Computed values

With Boltzmann equation in PET-MAD, on a structure that the potential relaxed and DFT didn't, with Pt's mass set to 72.6, we obtain for Sr₃PtGe₂Te₃O₁₈ (space group P312) (temperature: 300, mass of: Pt, mass: 72.6) a Γ_4ph/Γ_total of heat-carrying modes (300 K, MLIP-based BTE, modified mass for one element) of 3.6 %, a mean free path Λ50 at which the normalized cumulative κ_lat reaches 0.5 (BTE with an ML potential, one element's mass modified, T = 300 K) of 28.3 nm, a κ_lat(300 K) along the a axis from the BTE with MLIP force constants and mass substitution on one element of 8.62 W/(m·K), a lattice thermal conductivity along the b axis at 300 K from the Boltzmann transport equation using a machine-learning potential with the atomic mass of one element changed of 8.62 W/(m·K) and a c-axis κL at 300 K (MLIP, phonon BTE, one element's mass modified) of 3.93 W/(m·K).